Relaxed structures from a DFT study of SiIN(C(CH3)(NCH3))(CH3) adsorbed on Ni/Si-terminated NiSi(010) (axes b < a < c)

They can include metastable forms and reference structures, such as a clean host or a free molecule. Learned potentials proposed many of the starting structures, and made any amorphous part.

A slab (C4H9IN2Ni40Si41), relaxed in rev-vdW-DF2 with the first 32 atoms held:
97
Lattice="11.2008 0 0 -5.6004 10.3126 0 0 0 25" pbc="T T F"
Ni 1.742 0.04 6
Ni 7.342 0.04 6
Si -0.473 0.931 6
Si 5.128 0.931 6
Ni 1.058 2.618 6
Ni 6.659 2.618 6
Si 3.273 3.509 6
Si 8.873 3.509 6
Ni 1.742 5.196 6
Ni 7.343 5.196 6
Si -0.473 6.087 6
Si 5.128 6.087 6
Ni 1.058 7.774 6
Ni 6.659 7.774 6
Si -2.328 8.666 6
Si 3.273 8.666 6
Si 2.328 1.647 7.682
Si 7.928 1.647 7.682
Ni -1.058 2.538 7.682
Ni 4.542 2.538 7.682
Si 0.473 4.225 7.682
Si 6.073 4.225 7.682
Ni -1.742 5.117 7.682
Ni 3.858 5.117 7.682
Si -3.273 6.803 7.682
Si 2.328 6.803 7.682
Ni -1.058 7.695 7.682
Ni 4.542 7.695 7.682
Si 0.473 9.382 7.682
Si 6.073 9.382 7.682
Ni -1.742 10.273 7.682
Ni 3.858 10.273 7.682
Ni 1.764 0.036 9.343
Si -0.431 0.938 9.305
Si 8.824 3.53 9.313
Ni 1.776 5.202 9.344
Si -0.433 6.115 9.317
Ni 7.323 0.044 9.399
Si 5.123 0.939 9.367
Ni 1.073 2.639 9.358
Ni 6.625 2.64 9.354
Si 3.283 3.495 9.355
Ni 7.316 5.218 9.399
Si 5.125 6.084 9.353
Ni 1.071 7.786 9.371
Ni 6.66 7.78 9.354
Si 3.251 8.638 9.353
Si -2.292 8.684 9.377
Ni -1.086 2.555 10.901
Ni -1.699 5.151 10.938
Ni 3.856 10.284 10.912
Si 2.322 1.612 11.011
Si 7.975 1.707 10.991
Si 0.47 4.263 11.002
Ni 3.895 5.064 11.026
Si -3.22 6.846 11.013
Ni 4.526 7.655 11.044
Si 6.016 9.373 10.984
Ni 4.506 2.536 11.088
Si 6.04 4.215 11.109
Si 2.338 6.722 11.076
Ni -1.044 7.691 11.073
Si 0.469 9.35 11.09
Ni -1.687 10.301 11.098
Ni 0.883 2.596 12.44
Ni 1.67 0.061 12.523
Ni 7.394 0.12 12.489
Ni 7.426 5.265 12.5
Ni 6.696 7.864 12.535
Si 10.698 0.84 12.649
Ni 6.856 2.73 12.608
Ni 1.106 7.765 12.603
Si 3.223 8.692 12.61
Si 5.299 1.088 12.714
Si 8.986 3.572 12.658
Ni 1.81 5.11 12.714
Si -0.35 5.988 12.669
Si 5.28 6.143 12.716
Si -2.404 8.696 12.668
Si 3.023 3.191 12.782
Si 3.59 5.399 14.165
N 4.826 1.619 14.321
C 3.787 2.648 14.501
N 4.333 3.974 14.879
H 6.112 0.223 15.211
H 2.3 1.205 15.197
C 5.208 0.794 15.473
C 2.705 2.189 15.486
H 1.876 2.91 15.493
H 6.272 3.468 15.563
H 4.416 0.07 15.737
C 5.392 4.056 15.875
H 5.714 5.102 15.98
I 3.061 7.032 16.054
H 5.432 1.405 16.358
H 3.104 2.12 16.511
H 5.058 3.707 16.869

A slab (C4H9IN2Ni40Si41), relaxed in rev-vdW-DF2 with the first 32 atoms held:
97
Lattice="11.2008 0 0 -5.6004 10.3126 0 0 0 25" pbc="T T F"
Ni 1.742 0.04 6
Ni 7.342 0.04 6
Si -0.473 0.931 6
Si 5.128 0.931 6
Ni 1.058 2.618 6
Ni 6.659 2.618 6
Si 3.273 3.509 6
Si 8.873 3.509 6
Ni 1.742 5.196 6
Ni 7.343 5.196 6
Si -0.473 6.087 6
Si 5.128 6.087 6
Ni 1.058 7.774 6
Ni 6.659 7.774 6
Si -2.328 8.666 6
Si 3.273 8.666 6
Si 2.328 1.647 7.682
Si 7.928 1.647 7.682
Ni -1.058 2.538 7.682
Ni 4.542 2.538 7.682
Si 0.473 4.225 7.682
Si 6.073 4.225 7.682
Ni -1.742 5.117 7.682
Ni 3.858 5.117 7.682
Si -3.273 6.803 7.682
Si 2.328 6.803 7.682
Ni -1.058 7.695 7.682
Ni 4.542 7.695 7.682
Si 0.473 9.382 7.682
Si 6.073 9.382 7.682
Ni -1.742 10.273 7.682
Ni 3.858 10.273 7.682
Ni 1.721 0.076 9.348
Si 5.123 0.972 9.346
Si 8.849 3.495 9.34
Si -0.409 6.049 9.296
Si -2.39 8.707 9.284
Ni 7.367 0.057 9.357
Si 10.698 0.923 9.386
Ni 1.047 2.623 9.356
Ni 6.656 2.637 9.372
Si 3.279 3.525 9.37
Ni 1.763 5.2 9.373
Ni 7.321 5.197 9.389
Si 5.111 6.085 9.378
Ni 1.102 7.787 9.356
Ni 6.626 7.783 9.357
Si 3.294 8.685 9.368
Ni -1.033 7.692 10.765
Ni -1.088 2.523 11.034
Si 0.437 4.205 11.026
Ni -1.733 5.101 10.961
Si -3.179 6.832 10.957
Si 0.421 9.434 10.958
Si 6.085 9.367 11.028
Ni -1.758 10.307 10.997
Si 2.3 1.648 11.065
Si 7.947 1.613 11.056
Ni 4.5 2.561 11.062
Si 6.038 4.236 11.087
Ni 3.895 5.154 11.112
Si 2.336 6.812 11.073
Ni 4.527 7.695 11.086
Ni 3.897 10.228 11.172
Ni 7.353 5.295 12.529
Ni 0.879 7.841 12.461
Ni 1.776 -0.001 12.637
Ni 7.277 0.045 12.561
Ni 6.659 2.632 12.566
Ni 1.027 2.662 12.599
Si 3.117 3.533 12.645
Ni 1.644 5.256 12.561
Si -0.516 6.08 12.638
Ni 6.906 7.86 12.607
Si -2.099 8.587 12.595
Si -0.365 0.93 12.71
Si 5.172 0.896 12.687
Si 8.767 3.52 12.654
Si 5.275 6.319 12.815
Si 3.072 8.561 12.75
N 4.412 6.596 14.313
Si 6.245 9.058 14.325
C 3.734 7.875 14.506
H 1.913 6.865 15.052
N 4.675 8.908 15.055
H 8.882 0.198 15.233
H 5.393 4.982 15.221
C 2.526 7.695 15.435
C 4.686 5.781 15.495
H 1.889 8.588 15.469
C 4.074 10.002 15.818
H 3.773 5.302 15.889
H 10.442 0.437 16.057
I -3.456 9.974 16.125
H 5.15 6.381 16.298
H 2.846 7.45 16.461
H 3.64 9.642 16.762

A slab (C4H9IN2Ni40Si41), relaxed in rev-vdW-DF2 with the first 32 atoms held:
97
Lattice="11.2008 0 0 -5.6004 10.3126 0 0 0 25" pbc="T T F"
Ni 1.742 0.04 6
Ni 7.342 0.04 6
Si -0.473 0.931 6
Si 5.128 0.931 6
Ni 1.058 2.618 6
Ni 6.659 2.618 6
Si 3.273 3.509 6
Si 8.873 3.509 6
Ni 1.742 5.196 6
Ni 7.343 5.196 6
Si -0.473 6.087 6
Si 5.128 6.087 6
Ni 1.058 7.774 6
Ni 6.659 7.774 6
Si -2.328 8.666 6
Si 3.273 8.666 6
Si 2.328 1.647 7.682
Si 7.928 1.647 7.682
Ni -1.058 2.538 7.682
Ni 4.542 2.538 7.682
Si 0.473 4.225 7.682
Si 6.073 4.225 7.682
Ni -1.742 5.117 7.682
Ni 3.858 5.117 7.682
Si -3.273 6.803 7.682
Si 2.328 6.803 7.682
Ni -1.058 7.695 7.682
Ni 4.542 7.695 7.682
Si 0.473 9.382 7.682
Si 6.073 9.382 7.682
Ni -1.742 10.273 7.682
Ni 3.858 10.273 7.682
Si -0.463 0.931 9.35
Si 5.146 0.934 9.34
Ni 6.649 2.632 9.345
Si 8.838 3.502 9.319
Si -0.438 6.091 9.312
Ni 1.061 7.79 9.342
Si -2.346 8.678 9.333
Ni 1.742 0.058 9.363
Ni 7.336 0.065 9.413
Ni 1.078 2.628 9.383
Si 3.286 3.514 9.356
Ni 1.772 5.201 9.362
Ni 7.328 5.201 9.371
Si 5.111 6.081 9.366
Ni 6.632 7.785 9.355
Si 3.257 8.681 9.353
Ni -1.728 5.116 10.94
Ni -1.07 2.543 10.96
Ni 4.556 2.522 11.027
Si 0.439 4.25 10.998
Si -3.248 6.806 10.984
Si 2.319 6.777 11.041
Ni -1.069 7.671 10.969
Ni 4.486 7.705 11.039
Si 0.437 9.353 11.047
Si 6.015 9.386 11.007
Ni -1.709 10.275 11.01
Si 2.395 1.669 11.056
Si 7.92 1.73 11.095
Si 6.066 4.208 11.053
Ni 3.891 5.089 11.091
Ni 3.846 10.3 11.061
Ni 1.725 0.06 12.498
Ni 7.288 0.101 12.531
Ni 1.058 2.683 12.508
Ni 7.456 5.218 12.547
Ni 6.655 7.789 12.496
Si -0.379 0.948 12.647
Ni 1.72 5.192 12.56
Ni 1.011 7.764 12.568
Si -2.431 8.625 12.561
Si 5.179 0.986 12.697
Ni 6.726 2.749 12.748
Si 8.964 3.522 12.699
Si -0.44 6.004 12.681
Si 5.057 6.183 12.717
Si 3.109 8.662 12.669
Si 3.259 3.471 12.767
N 4.238 1.312 14.17
Si 6.099 4.911 14.289
C 4.188 2.742 14.411
N 5.652 3.196 14.531
H -1.431 9.664 14.896
C 3.923 0.368 15.236
H 6.412 1.431 15.436
H 2.848 0.381 15.485
H 2.335 2.807 15.526
C 6.392 2.512 15.626
H 7.43 2.87 15.632
C 3.374 3.15 15.633
H 3.358 4.248 15.713
H 4.497 0.552 16.161
I 6.721 6.012 16.438
H 3.776 2.741 16.573
H 5.948 2.719 16.614

A slab (C4H9IN2Ni40Si41), relaxed in rev-vdW-DF2 with the first 32 atoms held:
97
Lattice="11.2008 0 0 -5.6004 10.3126 0 0 0 25" pbc="T T F"
Ni 1.742 0.04 6
Ni 7.342 0.04 6
Si -0.473 0.931 6
Si 5.128 0.931 6
Ni 1.058 2.618 6
Ni 6.659 2.618 6
Si 3.273 3.509 6
Si 8.873 3.509 6
Ni 1.742 5.196 6
Ni 7.343 5.196 6
Si -0.473 6.087 6
Si 5.128 6.087 6
Ni 1.058 7.774 6
Ni 6.659 7.774 6
Si -2.328 8.666 6
Si 3.273 8.666 6
Si 2.328 1.647 7.682
Si 7.928 1.647 7.682
Ni -1.058 2.538 7.682
Ni 4.542 2.538 7.682
Si 0.473 4.225 7.682
Si 6.073 4.225 7.682
Ni -1.742 5.117 7.682
Ni 3.858 5.117 7.682
Si -3.273 6.803 7.682
Si 2.328 6.803 7.682
Ni -1.058 7.695 7.682
Ni 4.542 7.695 7.682
Si 0.473 9.382 7.682
Si 6.073 9.382 7.682
Ni -1.742 10.273 7.682
Ni 3.858 10.273 7.682
Si 5.126 0.947 9.344
Ni 6.658 2.621 9.349
Si 8.854 3.513 9.347
Si -0.451 6.087 9.332
Si 5.14 6.081 9.338
Si -2.364 8.684 9.318
Si 3.269 8.687 9.343
Ni 1.734 0.055 9.371
Ni 7.356 0.052 9.361
Si -0.479 0.908 9.371
Ni 1.046 2.625 9.351
Si 3.27 3.519 9.357
Ni 1.756 5.21 9.354
Ni 7.333 5.216 9.411
Ni 1.065 7.791 9.367
Ni 6.648 7.787 9.351
Ni -1.08 7.71 10.926
Si 7.956 1.603 11.041
Si 2.325 1.663 11.036
Ni -1.077 2.53 11
Ni 4.511 2.533 11.046
Si 0.434 4.232 11.001
Si 6.055 4.168 11.043
Ni -1.733 5.14 11.005
Si 2.349 6.811 11.041
Ni 4.532 7.684 10.986
Si 0.436 9.415 11
Ni -1.74 10.29 11.011
Ni 3.889 5.138 11.056
Si -3.269 6.905 11.087
Si 6.085 9.33 11.06
Ni 3.921 10.229 11.138
Ni 1.054 2.693 12.545
Ni 1.703 5.239 12.537
Ni 7.383 5.231 12.452
Ni 0.989 7.824 12.484
Ni 1.8 0.046 12.564
Ni 7.337 0.028 12.574
Ni 6.678 2.605 12.57
Si -0.431 6.08 12.649
Si 5.316 6.17 12.558
Si 5.208 0.869 12.697
Si -0.473 1.057 12.744
Si 3.178 3.53 12.658
Si 8.805 3.474 12.662
Si 3.176 8.547 12.716
Si -2.228 8.649 12.713
Ni 6.745 7.95 12.931
N 5.21 7.018 14.142
Si -5.168 9.798 14.303
C 4.062 7.933 14.432
H 2.753 6.26 14.841
H 8.522 0.057 15.073
H 6.692 5.827 15.053
N 4.634 9.089 15.11
C 5.77 6.35 15.344
C 3.008 7.232 15.293
H 2.079 7.818 15.34
H 5.063 5.609 15.751
C 3.696 9.987 15.777
I 1.796 0.493 16.143
H 6.005 7.1 16.112
H 9.841 0.538 16.181
H 3.371 7.066 16.32
H 3.189 9.478 16.61

A slab (C4H9IN2Ni40Si41), relaxed in rev-vdW-DF2 with the first 32 atoms held:
97
Lattice="11.2008 0 0 -5.6004 10.3126 0 0 0 25" pbc="T T F"
Ni 1.742 0.04 6
Ni 7.342 0.04 6
Si -0.473 0.931 6
Si 5.128 0.931 6
Ni 1.058 2.618 6
Ni 6.659 2.618 6
Si 3.273 3.509 6
Si 8.873 3.509 6
Ni 1.742 5.196 6
Ni 7.343 5.196 6
Si -0.473 6.087 6
Si 5.128 6.087 6
Ni 1.058 7.774 6
Ni 6.659 7.774 6
Si -2.328 8.666 6
Si 3.273 8.666 6
Si 2.328 1.647 7.682
Si 7.928 1.647 7.682
Ni -1.058 2.538 7.682
Ni 4.542 2.538 7.682
Si 0.473 4.225 7.682
Si 6.073 4.225 7.682
Ni -1.742 5.117 7.682
Ni 3.858 5.117 7.682
Si -3.273 6.803 7.682
Si 2.328 6.803 7.682
Ni -1.058 7.695 7.682
Ni 4.542 7.695 7.682
Si 0.473 9.382 7.682
Si 6.073 9.382 7.682
Ni -1.742 10.273 7.682
Ni 3.858 10.273 7.682
Ni 7.365 0.048 9.341
Si 5.191 0.936 9.296
Ni 1.029 2.631 9.345
Si 3.25 3.552 9.316
Si -0.46 6.097 9.346
Si -2.364 8.656 9.316
Ni 1.72 0.048 9.364
Si -0.479 0.936 9.355
Ni 6.684 2.632 9.366
Si 8.88 3.483 9.382
Ni 1.735 5.212 9.367
Ni 7.349 5.206 9.386
Si 5.126 6.085 9.358
Ni 1.079 7.796 9.405
Ni 6.641 7.785 9.356
Si 3.274 8.667 9.353
Ni 4.533 2.555 10.901
Ni -1.723 10.292 10.875
Si 2.368 1.684 10.961
Si 0.421 4.17 11.029
Si 6.048 4.226 11.019
Ni -1.74 5.11 11.007
Si -3.237 6.863 11.042
Ni -1.064 7.706 10.975
Ni 4.532 7.698 11.03
Ni 3.875 10.264 11.019
Si 7.874 1.548 11.119
Ni -1.12 2.482 11.136
Ni 3.9 5.124 11.097
Si 2.352 6.771 11.067
Si 6.101 9.346 11.095
Si 0.445 9.455 11.053
Ni 1.903 0.111 12.496
Ni 1.737 5.152 12.529
Ni 7.335 5.265 12.492
Ni 0.97 7.797 12.495
Ni 1.124 2.632 12.559
Ni 6.551 2.659 12.562
Si 8.697 3.506 12.642
Si -0.387 6.015 12.626
Si 3.052 8.669 12.587
Si -0.271 0.874 12.707
Si 4.955 0.971 12.666
Si 3.262 3.418 12.67
Si 5.19 6.144 12.718
Ni 6.754 7.826 12.749
Si -2.29 8.68 12.662
Ni 7.121 0.115 12.786
Si 4.41 9.581 14.17
N 4.836 6.537 14.374
C 5.97 7.385 14.699
H 3.038 5.623 14.896
H 7.253 5.718 15.117
N 5.579 8.679 15.156
I 8.037 0.459 15.365
C 3.85 6.186 15.381
H -3.73 9.632 15.4
C 7.03 6.703 15.552
H -3.235 7.272 15.611
H 3.409 7.085 15.844
C -4.679 9.47 15.948
H 0.479 0.143 16.157
H 4.282 5.552 16.178
H 6.645 6.548 16.579
H -4.463 8.978 16.907
